According to HSE06, interstitial Cr in diamond cubic Si (space group Fd-3m) (charge +1, spin 5/2, about Td symmetry, nucleus: Cr with 10 Si at 2.47 to 2.76 Å, part of the defect and with the most spin) has a net spin on the atom (in its Voronoi cell) of 3.964 electrons, a net s spin on the atom (in its PAW sphere) of 0.032 electrons, a net p spin on the atom (in its PAW sphere) of 0.038 electrons and a net d spin on the atom (in its PAW sphere) of 3.717 electrons.